First-principles data

Compound & Symmetry & Case & Method & Remark & Surface energy σ [J m⁻²] & measured \\
\hline
Co-Pt-Ni-Al compound CoPtNi$_2$Al$_4$ & P4mm & (110) surface, thickness t = 10.2 Å & HSE06 & doubtful: it includes the strain energy of another functional's geometry & 1.57 & - \\
KP (potassium monophosphide) & P2$_1$2$_1$2$_1$ & (100) surface, thickness t = 12.0 Å & r2SCAN & - & 0.45 & - \\
RbAg$_3$Se$_2$ (rubidium silver selenide) & C2/m & (100) surface, thickness t = 15.0 Å & SCAN+rVV10 & doubtful: it includes the strain energy of another functional's geometry & 0.58 & - \\
IrSb$_2$ (iridium antimonide) & P2$_1$/c & (010) surface, thickness t = 13.1 Å & MACE-MPA-0+D3(BJ) (machine-learned potential) & - & 1.47 & - \\
La3NiSn & P63/mmc & (10-10) surface, 19.2 Å film & MACE-MPA-0 (machine-learned potential) & - & 0.46 & - \\
Ge$_5$SSe$_3$Te & R3m & (11$\bar{2}$0) surface, thickness t = 7.9 Å & BLYP & doubtful: it includes the strain energy of another functional's geometry & 0.02 & - \\
La-Zn-In compound La$_2$Zn$_2$In & P4/mbm & (100) surface, thickness t = 10.8 Å & AM05 & doubtful: it includes the strain energy of another functional's geometry & 1.18 & - \\
GaAs (gallium arsenide) & P4$_2$/mnm & (100) surface, thickness t = 13.8 Å & CHGNet 0.3.0 (machine-learned potential) & - & 0.14 & GaAs (F-43m): surface energy 0.76 J/m² ((110) face, fracture surface energy) \\
LaNbO$_4$ (lanthanum niobate) & P2/c & (010) surface, thickness t = 5.7 Å & r2SCAN & - & 1.06 & - \\
Na3HoCl6 & P21/c & (001) surface, 20.1 Å film & PBEsol & - & 0.19 & - \\
V-Cr compound V$_4$Cr & R$\bar{3}$m & (10$\bar{1}$1) surface, thickness t = 3.4 Å & HSEsol & doubtful: it includes the strain energy of another functional's geometry & 3.05 & - \\
Ir-Pd-Zn-Sn compound IrPdZnSn & I$\bar{4}$m2 & (100) surface, thickness t = 6.2 Å & LDA & doubtful: it includes the strain energy of another functional's geometry & 1.83 & - \\
Mg-Sc-Ru compound Mg$_3$Sc$_4$Ru & P4/mmm & (110) surface, thickness t = 9.1 Å & BEEF-vdW & doubtful: it includes the strain energy of another functional's geometry & 1.26 & - \\
Cs$_2$OsCl$_6$ (caesium hexachloroosmate) & Fm$\bar{3}$m & (110) surface, thickness t = 10.8 Å & AM05 & doubtful: it includes the strain energy of another functional's geometry & 0.13 & - \\
ZrMnPt2 & I4/mmm & (100) surface, 10.0 Å film & r2SCAN & - & 1.80 & - \\
AlBiS2 & R-3m & (11-20) surface, 10.5 Å film & PBEsol & - & 0.52 & - \\